Simulation summary

Task: estimate the r2SCAN+rVV10 result for monoclinic AlSCl₇ [No. 7].
Answer: volume 27.1 Å³ per atom

Task: estimate the r2SCAN+rVV10 result for trigonal Cu₅Se₃ [No. 164].
Answer: calculated VBM–CBM gap 0.00 eV

Q: What does G₀W₀@HSE06 give for triclinic K₄Pt₅I₆Cl₁₂ [No. 2] (start: HSE06)?
A: The minimum direct energy gap E_g from HSE06-based G₀W₀ is 3.04 eV and the excess of the smallest direct quasiparticle bandgap over the fundamental one in one-shot GW from HSE06 is 0.10 eV.

Q: What does r2SCAN+rVV10 give for the orthorhombic InSn₂As (111) surface [No. 59]?
A: The work function Φ is 4.10 eV.

Task: estimate the r2SCAN result for the Ti₂AlC MAX phase (202̄1) surface [No. 194].
Answer: surface formation energy 2.19 J m⁻²

Task: estimate the r2SCAN result for orthorhombic Sc₂TiAl [No. 57].
Answer: volume 20.2 Å³ per atom

Task: estimate the r2SCAN result for Fe9Sn [R-3m].
Answer: ΔE_f 0.23 eV per atom

Q: What does r2SCAN give for monoclinic ZrGe₂N₄ [No. 11]?
A: The ΔE_f is -0.64 eV per atom.